DFT results

compound, symmetry, case, method, total net spin on indium atoms [electrons], total net spin on silicon atoms [electrons]
diamond cubic silicon, Fd-3m, "indium substitutional paired with an indium substitutional, charge state -1, total spin 1/2, approximate point group D3d (-3m)", HSE06, 0.52, 0.48